Calculated properties

| Formula | Symmetry | System | Functional | Remark | Result |
|---|---|---|---|---|---|
| wurtzite GaN with Nd on 4.17% of the cation sites | - | stress-free, one quasi-random Ga46Nd2N48 cell, uniform polarization reversal through the layered hexagonal structure | DFT (LDA) | the same calculation in r2SCAN+rVV10 missed its lab check; real films switch at far lower fields | intrinsic coercive field for forward switching, from the steepest slope of the energy path 39.3 MV/cm; Ec (intrinsic, max. path slope, backward) 39.3 MV/cm |
| gaseous CoI2 | - | name: cobalt diiodide | r2SCAN-D4//ωB97X-D3(BJ) | not checked against measurements; probably a little low, as the bonds to iodine come out too short | vertical EA 2.72 eV; vertical detachment energy of the anion 2.83 eV |
| the aqueous cleavage of the Si-O bond of Si(OH)3-OGe(OH)3 (a cluster model of SiGe's oxide) by HF2⁻ | - | 3 further explicit waters, etchant at 1 mol/L, associative path | ωB97M-V/SMD//B3LYP-D4 | this method missed its lab check | ΔE_elec of the reactant complex vs. separated reactants -69.6 kJ/mol; Eel(TS1) − Eel(separated reactants) for Si–F bond formation with H transfer -43.3 kJ/mol; electronic energy of INT1 (adduct) relative to the isolated reactants -67.6 kJ/mol; TS2 electronic energy (H transfer, vs. free reactants) -56.6 kJ/mol; electronic energy of the adduct intermediate IM2 with respect to the separated reactants -60.8 kJ/mol; relative electronic energy of TS3 (Si-O scission, separated reactants set to zero) -57.1 kJ/mol |
| alpha-cristobalite SiO2 (101) surface, single silanol coverage 4.9 /nm² | - | reaction O-SiH2(NEt2)* → O-SiH3* + EtN=CHMe (β-hydride elimination; following O-H* + SiH2(NEt2)2 → O-SiH2(NEt2)* + HNEt2; the grafted Si is bonded to one O of the surface), surface supercell of 1.63 nm² | transition-state theory on ωB97M-V//r2SCAN+rVV10 with a CCSD(T) cluster correction | not checked against measurements; a lower path may exist | common logarithm of the reaction rate constant over the barrier (s⁻¹) at T = 100 °C -26.2; common logarithm of the reaction rate constant over the barrier (s⁻¹) at T = 200 °C -18.0; common logarithm of the reaction rate constant over the barrier (s⁻¹) at T = 300 °C -12.6; common logarithm of the reaction rate constant over the barrier (s⁻¹) at T = 400 °C -8.9 |
| CH3CH2CH2CH3* on Co/Si-terminated CoSi(100) | - | - | rev-vdW-DF2 | - | maximum C-C bond length within the adsorbate 1.53 angstrom |
| amorphous In-Ga-Zn oxide (In:Ga:Zn = 2:1:2) | - | Zn atom (bonded to 3 O; to 4 O without the defect; 1.67 Å from the defect) at an O vacancy (charge 0; the missing O was bonded to 1 In, 1 Ga and 1 Zn; nearest metals Zn at 1.7 Å, In at 1.8 Å, Ga at 2.4 Å, Zn at 2.9 Å and In at 3.2 Å) | DFT (r2SCAN) | not checked against measurements; a learned potential made the glass; with the core hole its sign may differ | Zn 1s binding energy shift in the initial-state approximation, relative to the Zn mean in the pristine film 0.64 eV; initial-state Zn 1s core-level shift (CLS) from the same atom's binding energy in the pristine structure 0.74 eV |
| theta-aluminum(III) oxide | - | nitrogen at the oxygen position, charge 0, spin 1/2, on the O site with 3 Al at a mean 1.79 Å, about Cs symmetry, nucleus: O with 3 Al at 1.76 to 1.88 Å, 2.61 Å from the atom with the most spin | hybrid DFT (HSE06) | - | l = 1 component of the spin population in the atom's PAW sphere 0.045 electrons |
| amorphous In-Ga-Zn-O (In:Ga:Zn = 3:1:1) | - | In atom (bonded to 6 O; 2.67 Å from the defect) at interstitial H (charge -1; as a hydroxyl; nearest metals In at 2.7 Å, In at 2.8 Å, In at 2.9 Å, Ga at 2.9 Å and Zn at 3.1 Å) | DFT (r2SCAN) | not checked against measurements; a learned potential made the glass; it may ionize in a larger cell; metals trap two of the electrons, and in HSE06 such forms are almost never as stable as charge +1; includes a lasting rearrangement of the glass; without the cell's charged background, about 0.2 eV higher per unit of positive charge; with the core hole its sign may differ | In 1s binding energy shift in the initial-state approximation, relative to the In mean in the pristine film 0.15 eV; initial-state In 1s core-level shift (CLS) from the same atom's binding energy in the pristine structure 0.47 eV |
| (CH3)2NNH2* → CH3N(CH2)NH2* + H* on Cu(111) | - | - | rev-vdW-DF2 | this method missed its lab check | intrinsic activation energy of the surface step, from the adsorbed reactant 1.16 eV; ETS relative to the gas-phase reactant 0.26 eV |
| amorphous HfO2 film surface with an areal OH density of 6.7/nm² | - | reaction O-H* + HfI4 → O-HfI3* + HI at a full inhibitor layer of bis(dimethylamino)dimethylsilane (bound by SiMe2(NMe2)2 + H* → SiC4H12N* + C2H7N; 1.7 per nm²), supercell area of 1.19 nm² | HSE06-D3(BJ)//r2SCAN+rVV10 | not checked against measurements; includes a rearrangement of the surface; one patch of a glass that a learned potential made; other bonds change too | ΔE_rxn (separated reactants → separated products) -2.78 eV |
| SiH3(NEt2) adsorbed on Si(100)-(2×1), with one Cl on each dimer atom | - | undissociated, 0.85 molecules/nm² | ωB97M-V//r2SCAN+rVV10 | not checked against measurements | Ead (negative values indicate attraction to the surface) -0.43 eV |
| SiO2/4H-SiC (polar faces) | - | Si atom (bonded to 4 C at 1.81 to 1.94 Å; bonded to the added C; 3.3 Å into the 4H-SiC from the interface at the Si face (0001) of 4H-SiC) at interstitial C (charge 0; spin moment 2 μB; 4.2 Å into the 4H-SiC from the interface at the Si face (0001) of 4H-SiC) in a stack | PBEsol ΔSCF on HSE06 geometries | atoms' shifts narrowly missed their lab check; one small model of the interface; the mean of any spin-split line; the frozen core made Si's shifts 12% too large in test molecules | Si 2p BE shift vs. the same atom without the defect -0.22 eV |
| reaction Ru(cymene)(chd)* → Ru(cyclo[C(CH(CH3)2)CHCHC(CH2)CHCH])(chd)* + H* on Ru(0001) precovered with 5.0 H per nm² | - | 1.59 nm² cell, chd: 1,3-cyclohexadiene, cymene: p-cymene | rev-vdW-DF2 | this method missed its lab check on clean surfaces' barriers; the search may have missed a lower arrangement of the layer; any barrier to entering the layer is left out | ETS relative to the gas-phase reactant -1.38 eV |
| vacancy-compensated Ba-doped Pca2₁ ZrO2, Ba on 3.12% of cation sites and vacancies on 1.56% of O sites | - | (001) growth plane, -2% biaxial strain, disorder represented by a single quasi-random Zr31BaO63 supercell | r2SCAN+rVV10 | - | average Bader charge of Ba 1.52 e; average Bader charge of Zr 2.68 e; average Bader charge of O -1.34 e |
| P63mc 4H-SiC with 2.08% Sn occupancy of the C sublattice (1.0×10²¹ cm⁻³) | - | neutral dopants periodically arranged on hexagonal sites (4 Si neighbors, symmetry 3m), undoped lattice constants from r2SCAN, SOC omitted | DFT (r2SCAN) | not checked against measurements; another form is close in energy, and other methods may prefer it; the valence band edge is ill-defined | calculated mean energy of the Sn p level in the gap (above the valence band edge) 0.62 eV; calculated bottom of the Sn p level in the gap (above the valence band edge) 0.46 eV; calculated top of the Sn p level in the gap (above the valence band edge) 0.78 eV; occupancy of the Sn p level in the band gap 100 %; share on Sn of the Sn p level in the gap 32 % |
| fluorinated bixbyite In2O3(111), with 3.4 F per nm² | - | reaction In(Me2amd)2* + F* → In vacancy + InF(Me2amd)2(g) (Me2amd = N,N'-dimethylacetamidinate) at a top In atom (originally bonded to 3 O and 3 F), 1.78 nm² cell | rev-vdW-DF2//r2SCAN+rVV10 | not checked against measurements; a state may be metastable | ΔE_des of the etch product 3.96 eV |
| oxygen vacancy near the a-HfO2/a-InGa3Zn2O8 interface | - | 2.0 Å into the amorphous HfO2 from interface 1, total charge +2, reaction: H in the O vacancy + H on a nearby anion → the vacancy + H2 | HISS | one path at one site in one model; not checked against measurements | forward barrier height 0.90 eV; reverse activation energy 0.69 eV; reaction energy, ΔE 0.21 eV |
| (111)-oriented SrTiO3/SrHfO3 perovskite superlattice | - | 1/3 cation-plane stacking, zero stress, P21/c symmetry | r2SCAN+rVV10 | not checked against measurements | avg. bond distance for Sr 2.707 angstrom; length of the shortest bond to any strontium atom 2.523 angstrom; effective coordination number of Sr 9; maximum displacement d_max of Sr from its ideal site 0.15 angstrom; avg. bond distance for Ti 1.975 angstrom; length of the shortest bond to any titanium atom 1.962 angstrom |
| InGaZnO4 | P2/m | Sn on In's site next to a vacancy of In, Ga and Zn ordered in rows, charge -1, spin 1/2, on the In site with 6 O at a mean 2.19 Å and the In site with 6 O at a mean 2.19 Å, about C1 symmetry, nucleus: Zn with 5 O at 1.97 to 2.20 Å, 2.02 Å from the atom with the most spin | DD-PBE0 on HSE06 geometries | the isotropic part lacks core polarization | a_iso(⁶⁷Zn) -17.3 MHz; b(⁶⁷Zn) (hyperfine convention A∥ = a + 2b) 1.93 MHz |
| wurtzite Al0.67Sc0.33N with Si on 2.08% of the cation sites and C on 2.08% of the anion sites | - | cell and ions relaxed to zero stress, single Al31Sc16SiCN47 SQS cell | DFT (LDA) | not checked against measurements | lattice parameter a 3.248 angstrom; c 4.908 angstrom |
| hexafluorobutadiene adsorbed on θ-TaN(0001), with a full layer of NH in the places of the next N | - | undissociated, 1.12 molecules/nm² | r2SCAN+rVV10 | an idealized termination | E_def(surface) 0.02 eV; E_def(adsorbate) 0.06 eV; interaction energy of the deformed adsorbate and surface -0.59 eV; nonlocal dispersion component of E_ads -0.43 eV |
| isolated neutral P–Sb diatomic system | - | head-on approach along the lowest potential curve found, at the stated c.m. energy | scalar-relativistic PBE0 | not checked against measurements; the basis may hold a barely bound electron too tightly | internuclear separation at closest approach for E = 3000 eV 0.381 angstrom |
| gaseous TaH2 | - | name: tantalum dihydride | ωB97M-V//ωB97X-D3(BJ) | a ground state's spin is unsure | Ta 6s contribution to the orbital occupied by the extra electron at the optimized anion geometry 48 %; Ta 5d contribution to the orbital occupied by the extra electron at the optimized anion geometry 35 %; fraction of the excess-electron orbital not spanned by the occupied free-atom shells at the anion equilibrium geometry 13 %; excess-electron orbital RMS radius (optimised anion) 2.2 angstrom |
| amorphous In-Ga-Zn oxide (In:Ga:Zn = 3:1:2) | - | O atom (neighbours Ga at 1.89 Å (which has 4 O), Ga at 1.90 Å (3 O), Zn at 2.05 Å (4 O), Zn at 2.37 Å (4 O); 2.36 Å from the defect) at an O vacancy (charge 0; the missing O was bonded to 1 In, 1 Ga and 2 Zn; nearest metals Ga at 1.7 Å, In at 1.9 Å, Zn at 2.4 Å, Zn at 2.9 Å and Zn at 2.9 Å) | HSE06 ΔSCF on r2SCAN geometries | not checked against measurements; a learned potential made the glass; includes a lasting rearrangement of the glass | ΔEB(O 1s) with respect to the pristine-film O average 0.60 eV |